Simulation summary

crystal, space group, theory, incompressibility [GPa]
SrCaRu2O6, "Amm2, No. 38", MACE-MPA-0 (machine-learned potential), 151